According to r2SCAN+rVV10, a vacuum-separated Hf₀.₅Zr₀.₅O₂ (110) slab containing 8 cation layers and constructed from the monoclinic structure (space group P21/c) (Hf planes alternating with Zr planes, HF coverage: 3 per 38 Å² cell on each face) (remark: not checked against measurements; sensitive to the arrangement of H) has an effective coordination number in cation layer 1 (counted from the face with the higher vacuum level) of 6.5, an effective coordination number in cation layer 2 (counted from the face with the higher vacuum level) of 6.7, an effective coordination number in cation layer 3 (counted from the face with the higher vacuum level) of 6.7, an effective coordination number in cation layer 4 (counted from the face with the higher vacuum level) of 6.7, an effective coordination number in cation layer 5 (counted from the face with the higher vacuum level) of 6.8 and an effective coordination number in cation layer 6 (counted from the face with the higher vacuum level) of 6.7.